DFT results

Al1 Rh2 Ta1 in P4/mmm by HSEsol => mean density of states in a window of roughly ±0.4 eV centred on EF 0.407 states/eV per atom
Al1 Cd2 In3 Y6 in I4mm by LDA => mean density of states in a window of roughly ±0.4 eV centred on EF 0.683 states/eV per atom
Nb3 Ta2 W1 in Cm by GGA-PBEsol => mean density of states in a window of roughly ±0.4 eV centred on EF 1.155 states/eV per atom, Voigt–Reuss–Hill shear modulus 52.99 GPa, polycrystalline Young's modulus (Hill) 146.5 GPa, max. Γ phonon freq. (computed cell) 216.9 1/cm, mixing energy relative to Ta5W and Nb5W in the C2/m structure 5.997 meV atom⁻¹, ν (Hill average) 0.383
La1 Mg2 Pd2 Si4 Y1 in C222 by vdW-DF3-opt2 => mean density of states in a window of roughly ±0.4 eV centred on EF 0.252 states/eV per atom, mixing energy relative to MgLaPdSi2 and MgYPdSi2 in the I-4m2 structure 8.964 meV atom⁻¹
O4 W2 Zn1 in Fd-3m, biaxial ε∥ = -2.25%, (111) plane by LDA => mean density of states in a window of roughly ±0.4 eV centred on EF 0.397 states/eV per atom, energy relative to the unstrained structure 4.202 meV atom⁻¹, average of the two in-plane principal stresses (tension taken as positive) -2.426 GPa
La1 Pt2 Zn2 in Fmmm by optPBE-vdW => mean density of states in a window of roughly ±0.4 eV centred on EF 0.471 states/eV per atom
As1 C2 Zr3 in P63/mmc by GGA-PBEsol => mean density of states in a window of roughly ±0.4 eV centred on EF 0.363 states/eV per atom, Voigt–Reuss–Hill shear modulus 109.8 GPa, polycrystalline Young's modulus (Hill) 276.3 GPa, elastic stiffness constant C11 298.7 GPa, elastic stiffness constant C12 127.2 GPa, elastic stiffness constant C13 134.2 GPa
Ag1 Ca3 Cu1 Mg1 in I4/mmm by r²SCAN+SOC => mean density of states in a window of roughly ±0.4 eV centred on EF 0.690 states/eV per atom, mixing energy relative to Ca3MgAg2 and Ca3MgCu2 in the P4/mmm structure 6.726 meV atom⁻¹
Bi3 S3 Te2 in I4/mmm by r²SCAN+D3(BJ) => mean density of states in a window of roughly ±0.4 eV centred on EF 0.459 states/eV per atom
Fe1 Pt2 Ru1 in P4/mmm by GGA-PBEsol => mean density of states in a window of roughly ±0.4 eV centred on EF 1.132 states/eV per atom, spin polarization near the Fermi level 4.11 %, max. Γ phonon freq. (computed cell) 250.7 1/cm, maximum atom-resolved spin moment 2.948 μ_B, mixing energy relative to FePt and RuPt in the P4/mmm structure 37.02 meV atom⁻¹
Se7 Te1 W3 Zr1 in P3m1 by MS1 => mean density of states in a window of roughly ±0.4 eV centred on EF 0.171 states/eV per atom
Al2 Mn1 in P4/mmm by r²SCAN+SOC => mean density of states in a window of roughly ±0.4 eV centred on EF 0.483 states/eV per atom, maximum atom-resolved spin moment 2.269 μ_B, maximum absolute local orbital moment 0.005 μ_B
ZrTiPd in Cmcm by LDA (VWN) => mean density of states in a window of roughly ±0.4 eV centred on EF 0.810 states/eV per atom
Ge4 Si1 Sn7 in P3m1 by LDA => mean density of states in a window of roughly ±0.4 eV centred on EF 0.132 states/eV per atom
Al1 Hf2 Si2 in C2/m by SOGGA => mean density of states in a window of roughly ±0.4 eV centred on EF 0.399 states/eV per atom
Al5 Cu1 in I4/mcm by HSE => mean density of states in a window of roughly ±0.4 eV centred on EF 0.298 states/eV per atom
Ga1 Hf1 V1 Zn1 in F222 by HSE => mean density of states in a window of roughly ±0.4 eV centred on EF 0.456 states/eV per atom
Au2 La1 Si2 in Fmmm by r²SCAN => mean density of states in a window of roughly ±0.4 eV centred on EF 0.258 states/eV per atom, max. Γ phonon freq. (computed cell) 413.3 1/cm
Sc1 Zr1 in Pbcm, (2,2) superlattice by GGA-PBEsol => mean density of states in a window of roughly ±0.4 eV centred on EF 1.274 states/eV per atom
Ba2 S1 Se3 Te2 in Fmm2 by HSE => mean density of states in a window of roughly ±0.4 eV centred on EF 0.110 states/eV per atom, max. Γ phonon freq. (computed cell) 201.9 1/cm
Hf1 N6 Nb5 in P-6m2 by GGA-PBEsol => mean density of states in a window of roughly ±0.4 eV centred on EF 0.240 states/eV per atom, Voigt–Reuss–Hill shear modulus 203.2 GPa, polycrystalline Young's modulus (Hill) 505.6 GPa, elastic stiffness constant C11 605.8 GPa, elastic stiffness constant C12 207.6 GPa, elastic stiffness constant C13 170.2 GPa
Ca3La3AlGa2Si3 in C2 by r²SCAN+SOC => mean density of states in a window of roughly ±0.4 eV centred on EF 0.476 states/eV per atom
N6 Ti2 W3 Zr1 in P4/mmm, fixed Hf3ZrTi2N6 cell by GGA-PBEsol => mean density of states in a window of roughly ±0.4 eV centred on EF 0.590 states/eV per atom
Nb2Ni3RhAl6 in I4mm, at 10 GPa by r²SCAN+rVV10 => mean density of states in a window of roughly ±0.4 eV centred on EF 0.429 states/eV per atom